Simulation summary

- (001) FeGa4NaO8 surface (P2/m, no. 10): r²SCAN+U surface energy 1.04 J/m²
- SrCaMnGeO6 (Pc), (010) surface: r²SCAN surface energy 1.29 J/m²
- Ta2OsC (P63/mmc), (10-11) surface: r²SCAN surface energy 2.40 J/m²
- (1-11) Cs2O7Se2 surface (P1, no. 1): r²SCAN surface energy 0.15 J/m²
- (001) O2Te surface (Pnma, no. 62): r²SCAN+D4 surface energy 0.24 J/m²
- (110) CaCo4N4 surface (I4/m, no. 87): r²SCAN surface energy 0.80 J/m²
- (100) inverse perovskite Ba3OSi surface: r²SCAN+rVV10 surface energy 0.58 J/m²
- (0001) BCTi2 surface (P-3m1, no. 164): r²SCAN surface energy 1.88 J/m²
- (110) AlMn4Ti3 surface (P4/mmm, no. 123): r²SCAN surface energy 1.74 J/m²
- (100) La2O3 surface (Pbcn, no. 60): r²SCAN surface energy 0.80 J/m²
- (100) Ni2Pd3 surface (P4/nmm, no. 129): r²SCAN surface energy 1.87 J/m²
- (109) H10Y7Zn2 surface (I4/mmm, no. 139): PBEsol surface energy 1.09 J/m²